First-principles data

compound, system, functional, remark, result
substitutional nitrogen impurity (N_O) in amorphous In-Ga-Zn-O of composition In:Ga:Zn = 2:1:1, "at the oxygen site with four indium nearest neighbours at 2.10, 2.17, 2.19 and 2.38 Å prior to defect formation", HSE06, "a learned potential made the glass; not checked against measurements, and a related check on crystals missed; a single hole may be bound too weakly; one site in one model; includes a lasting rearrangement of the glass", effective correlation energy U -0.12 eV
reaction H2O* + O* → 2 OH* on Si-terminated hexagonal MoSi2(10-11), -, rev-vdW-DF2, -, "breaking O-H bond distance at the TS 1.19 Å; forming H-O bond distance at the TS 1.28 Å; ν_imag of the transition state (magnitude, slab frozen) 804 cm^-1; net Bader charge of the adsorbate at the transition state -1.53 e; change in forward activation energy on including zero-point energy -0.10 eV"